First-principles data

- MgAu2PbSn2 [R3m, No. 160], Bi_Pb, 1 out of 4: PBE (remark: doubtful: it includes the strain energy of another functional's geometry) substitutional energy 0.09 eV
- ordered Sn0.25Si0.75 [R3m, No. 160], Al_Si (next to 4 Si), 1 out of 21: PBEsol (remark: doubtful: it includes the strain energy of another functional's geometry) substitutional energy 0.24 eV
- As2Te3 [C2/m], Pb substituting for As (next to 6 Te), 1 in 12: PBE+D3(BJ) substitutional energy 0.01 eV
- Ga2AlSb3 [P3m1, No. 156], Cd_Al (site 1 of 2), 1 out of 6: PET-OMAD-S (machine-learned potential) substitutional energy 0.62 eV
- ordered WGe0.75Si1.25 [Cm, No. 8], Mo_W (site 2 of 4), 1 out of 12: PBEsol substitutional energy -0.58 eV
- wurtzite BN, substitutional Zn impurity at the B site, 1 in 18: LDA (remark: doubtful: it includes the strain energy of another functional's geometry) substitutional energy 6.95 eV
- Ga2SbP [P-4m2], Te substituting for P, 1 in 8: PBE+D4 (remark: doubtful: it includes the strain energy of another functional's geometry) substitutional energy 0.58 eV
- Th2SiGeO8 [I-4m2], Al substituting for Ge, 1 in 4: PET-OMat-S (machine-learned potential) substitutional energy -2.18 eV